Calculated properties

B8MgTa3 in P6/mmm | DFT (r2SCAN) | principal component of the electric field gradient at the magnesium site 0.42 ×10²¹ V/m² | magnesium electric field gradient (EFG) asymmetry parameter 0.00 | Mg NQCC (absolute value) 2.02 MHz | highest pure quadrupole resonance frequency of magnesium 0.605 MHz